Simulation summary

tetragonal hafnium molybdenum titanium oxide HfMoTi2O8 (No. 89) | GGA-PBE | ΔHf -2.74 eV/atom
hexagonal AgAl5Cu intermetallic (No. 187) | SevenNet-0 (machine-learned potential) | ΔHf -0.05 eV/atom
rhombohedral indium telluride InTe (No. 160) | r2SCAN+D3(BJ) (remark: doubtful: it includes the strain energy of another functional's geometry) | ΔHf -0.45 eV/atom [experiment: InTe (I4/mcm): formation enthalpy = -17.2 kcal/mol, or -0.373 eV/atom (298 K)]
rhombohedral La3Co2 intermetallic (No. 148) | GGA-PBEsol | ΔHf -0.02 eV/atom
Fe2GeO (Cmmm) | GGA-PBEsol | ΔHf -0.30 eV/atom
ScCuH2F2 (R3m) | revTPSS (remark: doubtful: it includes the strain energy of another functional's geometry) | ΔHf -1.35 eV/atom
orthorhombic ordered Sn0.5Ge0.5 (No. 44) | GGA-PBE | ΔHf 0.06 eV/atom
trigonal Ag5CuSn6 intermetallic (No. 164) | PET-OMat-S (machine-learned potential) | ΔHf 0.03 eV/atom
Co2GeSi (P21) | PET-OMat-S (machine-learned potential) | ΔHf -0.38 eV/atom
orthorhombic Pb3Sn3STe5 (No. 47) | SCAN (remark: doubtful: it includes the strain energy of another functional's geometry) | ΔHf -0.31 eV/atom
InGa3N2As2 (Pm) | GGA-PBE | ΔHf -0.07 eV/atom
Pb2CoZnS4 (P4/mmm) | r²SCAN (remark: doubtful: it includes the strain energy of another functional's geometry) | ΔHf -0.36 eV/atom
rhombohedral Mn3SbBi (No. 166) | GGA-PBE | ΔHf 0.22 eV/atom
ZrVFe (Amm2) | GGA-PBE | ΔHf -0.20 eV/atom
trigonal ZrSnS2Se2 (No. 164) | LAK (remark: doubtful: it includes the strain energy of another functional's geometry) | ΔHf -1.04 eV/atom
monoclinic Ge2Bi2Se5 (No. 8) | PET-MAD-S 1.6 (machine-learned potential) | ΔHf -0.27 eV/atom
hexagonal scandium phosphide ScP2 (No. 191) | MACE-MPA-0 (machine-learned potential) | ΔHf -0.51 eV/atom
tetragonal RuNiAl3 intermetallic (No. 107) | r2SCAN+rVV10 (remark: doubtful: it includes the strain energy of another functional's geometry) | ΔHf -0.65 eV/atom
tetragonal sodium bismuth zirconium oxide NaBiZr2O6 (No. 99) | GGA-PBE | ΔHf -2.57 eV/atom
Hf9Mn6CoIn14 (Fm-3m) | GGA-PBE | ΔHf -0.08 eV/atom
orthorhombic TeSiO4 (No. 65) | GGA-PBEsol | ΔHf -1.57 eV/atom
iron microcline (KFeSi3O8) | PBE+U | ΔHf -2.88 eV/atom
tetragonal Ga4Al3As6P (No. 119) | GGA-PBEsol | ΔHf -0.38 eV/atom
cubic lutetium aluminum nitride Lu3AlN (No. 221) | GGA-PBEsol | ΔHf -1.06 eV/atom
orthorhombic ordered Na0.75Li0.25Ge (No. 62) | PET-OMat-S+D3(BJ) (machine-learned potential) | ΔHf -0.22 eV/atom
InScAl2N4 (Pm) | PET-MAD-S 1.6 (machine-learned potential) | ΔHf -1.29 eV/atom
MnCd3O4 (Pm-3m) | GGA-PBE (remark: not the ground state) | ΔHf -1.05 eV/atom
rhombohedral calcium ruthenium zirconium oxide CaRu2ZrO6 (No. 155) | GGA-PBE | ΔHf -1.88 eV/atom
rhombohedral ordered Sc0.5Al0.5N (No. 166) | GGA-PBE | ΔHf -1.52 eV/atom
monoclinic In7As3Sb4 (No. 8) | r2SCAN+D4 (remark: doubtful: it includes the strain energy of another functional's geometry) | ΔHf -0.27 eV/atom
tetragonal AsGa2Al5N8 (No. 111) | vdW-DF (remark: doubtful: it includes the strain energy of another functional's geometry) | ΔHf -0.98 eV/atom
hexagonal Ti5VSn3 intermetallic (No. 193) | GGA-PBE | ΔHf -0.28 eV/atom